Calculated properties

Calculations on Si₄Ge₃Sn (P3m1) with r2SCAN meta-GGA (remark: doubtful: so small a gap may close between the k-points) yield a calculated E_gap of 0.02 eV.
Calculations on Ni₄GeSi₃ (Pm) with revPBE yield a calculated E_gap of 0.00 eV.